Formula	Space group	Case	Theory	Result
Hf2CN	P4/mmm	-	DFT (PBE)	volume 12.1 A^3/atom
Sc3GaN4 (100)	I4/mmm	9.0 Å thin film	DFT-LDA	calculated min. direct gap 0.865 eV
Na3Pb2	C2/m	-	DFT-LDA	ΔHf -0.15 eV/atom
Ga4AlAs5	R3m	-	PET-OMat-S (machine-learned potential)	G_VRH 38.85 GPa; Hill-averaged Young's modulus 96.05 GPa; VRH Poisson's ratio 0.236; Vickers hardness HV from an empirical formula 5.866 GPa; polycrystalline longitudinal sound velocity 4.864 km s⁻¹; isotropic aggregate VS 2.858 km s⁻¹